MACE-MPA-0+D3(BJ) (machine-learned potential) run on Ga4Te2SeS (space group Cm) finished: bulk modulus B = 31 GPa
GGA-PBEsol run on Pt2In3Al (space group Cmmm) finished: ΔE_f = -0.55 eV/atom